Calculated properties

Q: What does LAK + Boltzmann transport with a constant mean free path give for L21 AgAuZn₂ (relaxed using the r2SCAN functional) (remark: the same calculation in r2SCAN missed its lab check)?
A: The weak-field ordinary Hall coefficient at 295 K is 0.530 ×10⁻¹⁰ m³/C.

Task: estimate the HSE06 result for Mo on Si's site in 3C-SiC (F-43m) (charge +2) (remark: from a small supercell, whose images affect the defect strongly).
Answer: Mo–C interatomic distance (4 closest C neighbours) 1.94 Å and Mo–C bond-stretching stiffness for each of the 4 C atoms closest to Mo 16.9 eV/Å²